bare TiN(100) substrate compared with an amorphous Si3N4 substrate exposing 4.3 NH2 and 4.3 NH sites per nm², initial uptake of bis(cyclopentadienyl)ruthenium after the inhibitor pyridine (100 Pa; a full layer wherever it stays), precursor at 10 Pa | transition-state theory on r2SCAN+rVV10 (no better than guessing on published processes) (remark: this method missed its lab check on sticking probabilities; first steps on ideal surfaces, not a film's selectivity; one patch of a glass that a learned potential made; the slab has a lower form; this approach missed its lab check on selectivity; uptake on TiN(100) may be too low) | lg of the uptake rate on TiN(100) relative to that on Si3N4, at 150 °C -18.1 | lg of the uptake rate on TiN(100) relative to that on Si3N4, at 250 °C -14.5 | lg of the uptake rate on TiN(100) relative to that on Si3N4, at 350 °C -12.0